At the TPSS level, CuSiAsO [R3m] (remark: doubtful: it includes the strain energy of another functional's geometry) shows a ΔEf of -0.57 eV atom⁻¹.

According to PBEsol, In2GaBSb2As2 [Pmm2] has a ΔEf of 0.10 eV atom⁻¹.

According to HSE06, HgBr2 [P3m1] (remark: doubtful: it includes the strain energy of another functional's geometry) has a ΔEf of -0.57 eV atom⁻¹. Measurements on HgBr2 (Cmc21) find a formation enthalpy of -170.7 kJ/mol (298 K).

According to r²SCAN+D3(BJ), BeCuAgSiS4 [I-4] has a ΔEf of -0.69 eV atom⁻¹.

According to r2SCAN, VNi5 [C2/m] has a ΔEf of -0.13 eV atom⁻¹.

According to r2SCAN, Zr4PbGe [Imma] has a ΔEf of -0.49 eV atom⁻¹.

At the TM level, Nb2VAu9 [P-3m1] (remark: doubtful: it includes the strain energy of another functional's geometry) shows a ΔEf of 0.21 eV atom⁻¹.

According to r2SCAN, InBPSb [P21/m] (remark: doubtful: it relaxed to a cell whose proportions differ from the given one's by over 8%) has a ΔEf of 0.20 eV atom⁻¹.

At the rev-vdW-DF2 level, SrPdAuSi2 [I-4m2] shows a ΔEf of -0.63 eV atom⁻¹.

According to vdW-DF3-opt2, BaZn2GeAs [I4mm] has a ΔEf of -0.48 eV atom⁻¹.

At the SevenNet-0 (machine-learned potential) level, ScPdZn [Cmcm] shows a ΔEf of -0.74 eV atom⁻¹.

At the MS2 level, SrMg2Cu2 [I4/mmm] (remark: doubtful: it includes the strain energy of another functional's geometry) shows a ΔEf of -0.02 eV atom⁻¹.